DFT results

Fe2TeSe (R-3m), (11-20) surface, 5.5 Å film
functional: RPBE
remark: doubtful
near-Fermi-level density of states (DOS, window half-width ≈ 0.2 eV): 1.442 states/eV per atom